{"formula": "orthorhombic AuCsICl2", "sg": "Fmmm", "xc": "DFT (PBEsol)", "formation energy from the elements [eV/atom]": -1.0}
{"formula": "wurtzite-derived ZnSiN2", "xc": "optB88-vdW", "theoretical band gap Eg [eV]": 3.3}